1. B2 CoFe, substitutional Cd on the Fe site, substitution level 1/16: rVV10 (remark: doubtful: it includes the strain energy of another functional's geometry) substitutional energy 1.18 eV
2. Al₆CuNi₃ [P3m1], substitutional Ga on the Al site (site 1 of 6), 4.17% Ga-doped: DFT (PBEsol) density of states within about 0.4 eV of the Fermi energy 0.230 states/eV per atom